Crystal  Case  Functional  Remark  Energy relative to the bulk cubic (fluorite, Fm-3m) phase and free H2O at 0 K [meV per cation]
free-standing fluorite (Fm-3m) CeO2(110) slab with 8 cation layers  H2O uptake: 1 per 42 Å² per face  r²SCAN+rVV10  not checked against measurements  323.5